Task: estimate the r2SCAN's bands with HSE06's correction to the gap (with spin-orbit coupling) result for hexagonal MoSSe [P-6m2, #187] (temperature: 300, doping: 20).
Answer: theoretical band gap with spin-orbit coupling, negative for an overlap 0.99 eV